r²SCAN+rVV10 run on SbTe2 (space group #12) finished: ρ_calc = 5.89 g/cc, decomposition energy ΔE_d (compound minus competing phases) = 42 meV per atom, cohesive energy = 2.67 eV atom⁻¹
r2SCAN meta-GGA run on Rb12Zn17SnS24 (space group #5) finished: formation enthalpy = -1.12 eV atom⁻¹
r2SCAN meta-GGA run on Cr2NbO6 (space group #136) finished: K_0 = 238 GPa
r2SCAN meta-GGA run on KTb3Cu8Si8 (space group #123) finished: ρ_calc = 6.49 g/cc, decomposition energy ΔE_d (compound minus competing phases) = 56 meV per atom, DOS at E_F = 0.30 per eV per atom